low-density a-InGaZnO4 (ρ = 5.53 g/cm³), In atom (bonded to 6 O; 3.00 Å from the defect) at interstitial H (charge +1; as a hydroxyl; nearest metals Ga at 2.3 Å, Ga at 2.3 Å, Zn at 2.5 Å, In at 2.9 Å and In at 3.0 Å); DFT (r2SCAN) (remark: such values missed their lab check, which had only other elements; a learned potential made the glass; includes a lasting rearrangement of the glass; the sign means little, as η is near 1); quadrupole coupling C_Q of ¹¹⁵In 104 MHz; field-gradient asymmetry η 0.90
am-In2O3, In atom (bonded to 5 O; 3.46 Å from the defect) at an O vacancy holding two H (charge +2; as one H on metal and a hydroxyl; the missing O was bonded to 4 In; nearest metals In at 2.0 Å, In at 2.1 Å, In at 2.7 Å, In at 2.8 Å and In at 3.8 Å); HSE06 on r2SCAN geometries (remark: such values missed their lab check, which had only other elements; a learned potential made the glass; the sign means little, as η is near 1); quadrupole coupling C_Q of ¹¹⁵In 197 MHz
In-Ga-Zn oxide (amorphous, 3:1:2 metal atomic ratio), In atom (bonded to 5 O; to 6 O without the defect; 2.60 Å from the defect) at an O vacancy (charge 0; the missing O was bonded to 2 In, 1 Ga and 1 Zn; nearest metals Ga at 1.5 Å, In at 1.9 Å, Zn at 2.0 Å, In at 2.6 Å and Ga at 3.0 Å); DFT (r2SCAN) (remark: such values missed their lab check, which had only other elements; a learned potential made the glass); quadrupole coupling C_Q of ¹¹⁵In -206 MHz; field-gradient asymmetry η 0.46
In-Ga-Zn oxide (amorphous, 2:1:1 metal atomic ratio), In atom (with a share of the trapped electrons; neighbours O at 2.10, 2.11, 2.13 and 2.54 Å; nearest metal In at 2.98 Å; 1.7 Å from the defect) at an O vacancy (charge 0; the missing O was bonded to 4 In; nearest metals In at 1.7 Å, In at 1.9 Å, In at 2.4 Å, In at 2.7 Å and In at 3.6 Å); HSE06 on r2SCAN geometries (remark: such values missed their lab check, which had only other elements; a learned potential made the glass); quadrupole coupling C_Q of ¹¹⁵In -181 MHz; field-gradient asymmetry η 0.75
In-Ga-Zn oxide (amorphous, 2:1:2 metal atomic ratio), In atom (bonded to 5 O; to 6 O without the defect; 3.65 Å from the defect) at interstitial H (charge -1; as a hydroxyl; nearest metals Zn at 2.6 Å, In at 2.7 Å, In at 2.7 Å, In at 2.8 Å and Zn at 3.0 Å); DFT (r2SCAN) (remark: such values missed their lab check, which had only other elements; a learned potential made the glass; metals trap two of the electrons, and in HSE06 such forms are almost never as stable as charge +1; includes a lasting rearrangement of the glass); quadrupole coupling C_Q of ¹¹⁵In 98 MHz; field-gradient asymmetry η 0.86